Calculated properties

With r2SCAN, we obtain for an In atom (with a share of the trapped electrons; neighbours O at 2.22, 2.31, 2.36 and 2.43 Å; nearest metal Zn at 2.96 Å; 2.47 Å from the defect) at interstitial H (charge -1; as a hydroxyl; nearest metals Zn at 2.4 Å, In at 2.5 Å, In at 2.5 Å, In at 2.6 Å and Ga at 2.9 Å) in low-density amorphous InGaZnO4 (5.53 g/cm³) (remark: not checked against measurements; a learned potential made the glass; it may ionize in a larger cell; metals trap two of the electrons, and in HSE06 such forms are almost never as stable as charge +1; without the cell's charged background, about 0.2 eV higher per unit of positive charge; with the core hole its sign may differ) an initial-state indium 1s core-electron binding energy minus its mean value in the film without defects of 0.34 eV and an initial-state In 1s core-level shift (CLS) from the same atom's binding energy in the pristine structure of 0.04 eV.